We ran r²SCAN on the Sr₃GeO₅(101) surface in P4/ncc and found that its ionization potential (IP) is 4.69 eV.
When the YLiSiO₄(121̄) surface in P2₁/c is calculated with r²SCAN, the ionization potential (IP) is 6.35 eV.